Simulation summary

We ran HSE06 on Ga2NbTiAs2 in P4mm, tetragonal and found that its lowest zone-center optical phonon frequency (negative if imaginary) is 82.08 cm^-1. When AlIn2NAs2 in P-3m1, trigonal is calculated with PET-OMAD-S (machine-learned potential), the lowest zone-center optical phonon frequency (negative if imaginary) is 74.52 cm^-1.